DFT results

compound; system; theory; remark; E − E(bulk P42/mnm rutile + free H₂O) at 0 K [meV per cation]; bulk energy of the corresponding polymorph with respect to rutile (P42/mnm) [meV per cation]
anatase TiO₂ (001) (bulk I41/amd, free-standing slab, 6 cation layers); (2×2) cell, 1 H₂O(ads)/57 Å² on each side; r²SCAN+rVV10; "not checked against measurements; these methods wrongly put other TiO2 phases below rutile"; 281.3; -4.3